Calculated properties

According to SevenNet-l3i5 (machine-learned potential), EuLiO₂ (R3̄m) has a lowest optical phonon at the zone centre (negative if imaginary) of 101.1 cm⁻¹.

At the PET-OMat-S (machine-learned potential) level, CdSnSeTe (Pmm2) shows a lowest optical phonon at the zone centre (negative if imaginary) of 40.55 cm⁻¹.